Simulation summary

## Li3PS4 (I-42m), +1.5% biaxial strain in the (110) plane, other dimensions held
PBE results
remark: doubtful
CBM effective mass: 1.15 m0